When a neutral vacancy on the silicon sublattice (site 1 of 3) in monoclinic SiSn in C2, monoclinic (30-atom supercell, Sn-rich conditions) is calculated with r²SCAN (remark: doubtful: a label or description may not fit the structure that was computed), the energy of formation is 2.46 eV.